Computed values

With DFT-HSE06, we obtain for H interstitial near the amorphous ZrO$_2$/amorphous Al$_2$O$_3$ interface (2.2 Å inside a-Al$_2$O$_3$ from interface 1, coordinated by 1 O (q = +1) or 1 Al (q = -1)) (remark: one site in one model; shallow levels aren't counted) a thermodynamically stable charge state with E$_F$ at the valence band maximum of amorphous ZrO$_2$ of 1 e and a stable charge state with the Fermi level at the conduction band minimum of a-ZrO$_2$ of -1 e. With TASK, we obtain for H interstitial near the amorphous ZrO$_2$/amorphous SiO$_2$ interface (0.8 Å inside a-SiO$_2$ from interface 1, coordinated by 1 O (q = +1) or 1 Zr (q = -1)) (remark: one site in one model; shallow levels aren't counted; includes a wider rearrangement of the stack; its depth differs with its charge) a thermodynamically stable charge state with E$_F$ at the valence band maximum of amorphous ZrO$_2$ of 1 e and a stable charge state with the Fermi level at the conduction band minimum of a-ZrO$_2$ of -1 e.